First-principles data

LDA run on As-containing Si(001) at +4% strain in equilibrium with a reservoir of Cl at Δμ = −0.46 eV finished: surface free energy γs = 0.789 J m-2, surface-clearing potential = -1.03 eV, average surface stress f = 0.321 N/m, distance to the nearest boundary in the phase diagram = 0.38 eV